r2SCAN meta-GGA gives RbLuBeF6 (space group P21/m) an average on-site force constant of Rb of 45 N/m, an average on-site force constant of Lu of 281 N/m, an average on-site force constant of Be of 298 N/m and an average on-site force constant of F of 131 N/m.